LAK run on ordered KCl0.8I0.2 [R-3m, no. 166] (remark: doubtful: it includes the strain energy of another functional's geometry) finished: ΔH_f = -2.20 eV per atom
GGA-PBE run on NbWC2 [Pmm2, no. 25] finished: ΔH_f = -0.18 eV per atom